| compound | system | functional | remark | initial-state part of the N 1s shift (relative to the substrate's own line) [eV] |
|---|---|---|---|---|
| bare TiN(100) surface | N atom (bonded to 2 H and C, and to Ti of the surface) of intact adsorbed BuNH2, θ = 0.86 nm⁻² | r2SCAN ΔSCF on r2SCAN+rVV10 geometries | its lab check passed, but had no case like this | 1.76 |